DFT results

Hg2 Zr1 [I4/mmm] by DFT (r2SCAN) => modulus of rigidity 31 GPa, Young's modulus (Y) 84 GPa
Ni1 Ru63 [Fmm2] by DFT (r2SCAN) => modulus of rigidity 204 GPa, Young's modulus (Y) 510 GPa
Fe3 Si2 Tm1 [Pmmn] by DFT (r2SCAN) => modulus of rigidity 67 GPa, Young's modulus (Y) 170 GPa
hexagonal Sb2Te [P-3m1] by r2SCAN+D4 => modulus of rigidity 22 GPa, Young's modulus (Y) 54 GPa
Cd2 Cl6 Pb1 [P-31m] by r2SCAN+rVV10 => modulus of rigidity 12 GPa, Young's modulus (Y) 32 GPa
Ag1 In12 O28 V3 [P1] by DFT (r2SCAN) => modulus of rigidity 64 GPa, Young's modulus (Y) 168 GPa
Bi4 Cd1 Te7 [P-3m1] by r2SCAN+D4 => modulus of rigidity 16 GPa, Young's modulus (Y) 40 GPa
Ga24 Nb7 Zr1 [P4/mmm] by DFT (r2SCAN) => modulus of rigidity 99 GPa, Young's modulus (Y) 237 GPa
SrBeSbH [P4/nmm] by r2SCAN+rVV10 => modulus of rigidity 27 GPa, Young's modulus (Y) 69 GPa
Ge4 S1 Se3 [P-1] by r2SCAN+rVV10 => modulus of rigidity 21 GPa, Young's modulus (Y) 51 GPa
Ga [Cmce] by DFT (r2SCAN) => modulus of rigidity 42 GPa, Young's modulus (Y) 104 GPa; vs lab value: shear modulus = 37.5 GPa (pseudotetragonal, 273 K), Young's modulus = 92.6 GPa (pseudotetragonal, 273 K)
ScNiCu2 [I4/mmm] by DFT (r2SCAN) => modulus of rigidity 35 GPa, Young's modulus (Y) 97 GPa
chalcopyrite-type LiPN2 by DFT (r2SCAN) => modulus of rigidity 107 GPa, Young's modulus (Y) 258 GPa
Hg3BeSe4 [I-42m] by r2SCAN+rVV10 => modulus of rigidity 19 GPa, Young's modulus (Y) 50 GPa
Ba7 N6 Ti1 [Pbcn] by r2SCAN+rVV10 => modulus of rigidity 24 GPa, Young's modulus (Y) 64 GPa
Ca2 N2 Zn1 [I4/mmm] by DFT (r2SCAN) => modulus of rigidity 49 GPa, Young's modulus (Y) 124 GPa